A Ga atom (bonded to 4 O; to 5 O without the defect; 3.37 Å from the defect) at an O vacancy holding two H (charge 0; as two H on metals; the missing O was bonded to 3 Ga; nearest metals Ga at 1.9 Å, Ga at 2.2 Å, Ga at 2.6 Å, Ga at 2.7 Å and Ga at 2.9 Å) in a-Ga2O3 was studied in LAK on r²SCAN geometries (remark: such values missed their lab check; a learned potential made the glass), where its gallium-71 quadrupolar coupling C_Q equals 14.9 MHz. Within HSE06 on r²SCAN geometries, a Ga atom (bonded to 4 O; 3.81 Å from the defect) at an O vacancy (charge 0; the missing O was bonded to 2 Ga and 1 Zn; nearest metals Zn at 1.3 Å, Ga at 1.6 Å, Ga at 2.8 Å, Ga at 3.2 Å and Ga at 3.5 Å) in a-Ga-Zn-O (cation ratio Ga:Zn = 2:1) (remark: such values missed their lab check; a learned potential made the glass; includes a lasting rearrangement of the glass) is found to have a gallium-71 quadrupolar coupling C_Q of -20.9 MHz.